Simulation summary

* amorphous InGaZnO4, O atom (bonded to 2 In and 1 Zn; 3.65 Å from the defect) at an O vacancy (charge +2; the missing O was bonded to 2 In and 1 Zn; nearest metals Zn at 2.1 Å, In at 2.2 Å, In at 2.4 Å, Ga at 3.1 Å and Ga at 3.4 Å): LAK on r²SCAN geometries (remark: such values missed their lab check; a learned potential made the glass) C_Q(¹⁷O) 3.69 MHz